YRuCuSi2 (I-4m2) / DFT (r2SCAN) / nearest-neighbour Cu–Si distance: 2.38 Å / nearest-neighbour Ru–Si distance: 2.38 Å / nearest-neighbour Y–Si distance: 3.07 Å
AgGa (Pmmn) / DFT (r2SCAN) / nearest-neighbour Ag–Ga distance: 2.79 Å
Li2TiV2O6 (P-1, No. 2) / r²SCAN+U / nearest-neighbour Ti–O distance: 1.96 Å / nearest-neighbour V–O distance: 1.98 Å / nearest-neighbour Li–O distance: 2.08 Å
CaNi4Al8 (I4/mmm) / DFT (r2SCAN) / nearest-neighbour Ni–Al distance: 2.49 Å / nearest-neighbour Ca–Al distance: 2.94 Å
Sc2SiO4(CO3) (P-1, No. 2) / DFT (r2SCAN) / nearest-neighbour C–O distance: 1.27 Å / nearest-neighbour Si–O distance: 1.61 Å / nearest-neighbour Sc–O distance: 2.07 Å
KMnAlO4 (P2/m, No. 10) / r²SCAN+U / nearest-neighbour Mn–O distance: 1.90 Å / nearest-neighbour Al–O distance: 1.91 Å / nearest-neighbour K–O distance: 2.69 Å
MgTi2O4 (P1, No. 1) / r²SCAN+U / nearest-neighbour Ti–O distance: 1.94 Å / nearest-neighbour Mg–O distance: 1.95 Å
NiCoCm2O6 (R-3, No. 148) / r²SCAN+U / nearest-neighbour Co–O distance: 1.90 Å / nearest-neighbour Ni–O distance: 2.01 Å / shortest Cm–O bond length: 2.32 Å
Ni4InSb (Cmcm, No. 63) / DFT (r2SCAN) / shortest Ni–Ni distance: 2.42 Å / nearest-neighbour Ni–Sb distance: 2.55 Å / nearest-neighbour Ni–In distance: 2.64 Å
C3H6N8O (P21/c) / r²SCAN+rVV10 / nearest-neighbour H–N distance: 1.02 Å / nearest-neighbour C–N distance: 1.29 Å / shortest N–N distance: 1.31 Å / nearest-neighbour C–O distance: 1.36 Å
MnTi5Te10 (P-1) / r²SCAN+rVV10 / nearest-neighbour Ti–Te distance: 2.73 Å / nearest-neighbour Mn–Te distance: 2.79 Å
Sr2Pd4Zn5 (Fmmm, No. 69) / DFT (r2SCAN) / nearest-neighbour Pd–Zn distance: 2.55 Å / nearest-neighbour Sr–Pd distance: 3.20 Å
LiSrP3O9 (P-1, No. 2) / DFT (r2SCAN) / nearest-neighbour P–O distance: 1.49 Å / nearest-neighbour Li–O distance: 1.97 Å / nearest-neighbour Sr–O distance: 2.47 Å
K3UO4 (P2/c, No. 13) / r²SCAN+U / nearest-neighbour U–O distance: 2.07 Å / nearest-neighbour K–O distance: 2.60 Å
Rb2RhF8 (C2/m, No. 12) / DFT (r2SCAN) / nearest-neighbour Rh–F distance: 1.83 Å / shortest F–F distance: 1.98 Å / nearest-neighbour Rb–F distance: 2.74 Å
Ba4PdZn (C2/c, No. 15) / DFT (r2SCAN) / nearest-neighbour Ba–Pd distance: 3.19 Å / nearest-neighbour Ba–Zn distance: 3.44 Å
Zr2FeGa3 (Cm, No. 8) / DFT (r2SCAN) / nearest-neighbour Fe–Ga distance: 2.42 Å / shortest Ga–Ga distance: 2.51 Å / nearest-neighbour Zr–Fe distance: 2.84 Å / nearest-neighbour Zr–Ga distance: 2.86 Å
PtIrS4 (C2/m, No. 12) / r²SCAN+rVV10 / nearest-neighbour Ir–S distance: 2.36 Å / nearest-neighbour Pt–S distance: 2.38 Å
Na2PdBr6 (P21/c, No. 14) / r²SCAN+rVV10 / nearest-neighbour Pd–Br distance: 2.49 Å / nearest-neighbour Na–Br distance: 2.96 Å
YNb2O5N (P1, No. 1) / DFT (r2SCAN) / nearest-neighbour Nb–N distance: 1.77 Å / nearest-neighbour Nb–O distance: 1.82 Å / nearest-neighbour Y–O distance: 2.27 Å
PrPt (Pnma) / DFT (r2SCAN) / shortest Pt–Pt distance: 2.96 Å / nearest-neighbour Pr–Pt distance: 2.98 Å
Nb2PtSi2 (C2/m, No. 12) / DFT (r2SCAN) / shortest Si–Si distance: 2.35 Å / nearest-neighbour Pt–Si distance: 2.36 Å / nearest-neighbour Nb–Si distance: 2.62 Å
Sr2GaIrO6 (P21/c, No. 14) / DFT (r2SCAN) / nearest-neighbour Ir–O distance: 1.92 Å / nearest-neighbour Ga–O distance: 1.95 Å / nearest-neighbour Sr–O distance: 2.50 Å
C3S8 (P-1, No. 2) / r²SCAN+rVV10 / shortest C–C distance: 1.37 Å / nearest-neighbour C–S distance: 1.65 Å / shortest S–S distance: 2.06 Å
Cs3Sc2NpS6 (C2/m) / r²SCAN+rVV10 / nearest-neighbour Sc–S distance: 2.64 Å / nearest-neighbour Np–S distance: 2.80 Å / nearest-neighbour Cs–S distance: 3.36 Å
SrPd4SbP2 (P4/mmm, No. 123) / DFT (r2SCAN) / shortest P–P distance: 2.27 Å / nearest-neighbour Pd–P distance: 2.48 Å / nearest-neighbour Pd–Sb distance: 2.69 Å / nearest-neighbour Sr–Pd distance: 3.19 Å
BaAgRu2O8 (C2/m, No. 12) / DFT (r2SCAN) / nearest-neighbour Ru–O distance: 1.74 Å / nearest-neighbour Ag–O distance: 2.20 Å / nearest-neighbour Ba–O distance: 2.70 Å
Sr3EuCl8 (I4/mmm, No. 139) / r²SCAN+rVV10 / nearest-neighbour Eu–Cl distance: 3.00 Å / nearest-neighbour Sr–Cl distance: 3.01 Å
CuFe2F8·2H2O (C2/c) / r²SCAN+U / nearest-neighbour O–H distance: 0.98 Å / nearest-neighbour H–F distance: 1.75 Å / nearest-neighbour Cu–F distance: 1.89 Å / nearest-neighbour Fe–F distance: 1.91 Å
Ba4GeBi (C2/c, No. 15) / DFT (r2SCAN) / nearest-neighbour Ba–Ge distance: 3.39 Å / nearest-neighbour Ba–Bi distance: 3.65 Å
C19H13ClO2 (P21, No. 4) / r²SCAN+rVV10 / nearest-neighbour C–H distance: 1.08 Å / nearest-neighbour C–O distance: 1.22 Å / shortest C–C distance: 1.37 Å / nearest-neighbour C–Cl distance: 1.74 Å
Cs2KCeBr6 (Fm-3m, No. 225) / r²SCAN+U / nearest-neighbour Ce–Br distance: 2.89 Å / nearest-neighbour K–Br distance: 3.11 Å / nearest-neighbour Cs–Br distance: 4.25 Å